Computed values

amorphous InGaZnO4 (cooled at 270 K/ps), O atom (bonded to 1 In, 1 Ga and 2 Zn; 3.35 Å from the defect) at an O vacancy (charge 0; the missing O was bonded to 1 In, 2 Ga and 1 Zn; nearest metals Ga at 1.5 Å, Zn at 1.7 Å, Ga at 2.4 Å, In at 2.5 Å and In at 3.5 Å)
functional: r2SCAN
remark: such values missed their lab check; a learned potential made the glass
C_Q(¹⁷O): 2.83 MHz
electric field gradient asymmetry parameter: 0.55

a-SiO2 terminated by OH at an areal density of 4.1 nm⁻², band of the Si-O stretch of OH bonded to Si (mixed with the bend of OH bonded to Si; motion of the slab's own bonds; one mode per cell) at the reacting site after the step O-H* + SiCl4 → O-SiCl3* + HCl, 1.5 nm² cell
functional: r2SCAN+rVV10
remark: one small patch, and a learned potential made the glass; the product may have lower forms
average bond length for the stretching mode: 1.630 Å
longitudinal Cartesian force constant between the bonded atoms: 26.0 eV/Å²
participation of the named motion in the band: 50 %

polar orthorhombic hafnium oxide [No. 29], complex formed by the hydrogen interstitial and aluminum incorporated on the hafnium sublattice (H_i–Al_Hf), charge -2, C1 symmetry, local vibrational mode: the 2nd highest of 3
functional: HSE06 at r2SCAN's lattice
harmonic mode frequency ω (96-site supercell, Brillouin zone sampled at one point): 1221 cm⁻¹

Ru(CH2CHCHCH2)(PhEt) adsorbed on Ru(0001) precovered with 0.6 PhEt per nm², 1.59 nm² cell, PhEt: ethylbenzene
functional: rev-vdW-DF2
adsorbate net charge from Bader charge analysis: -0.49 e
ΔWF on adsorption: -0.70 eV
highest harmonic vibrational frequency of the adsorbate: 3095 cm⁻¹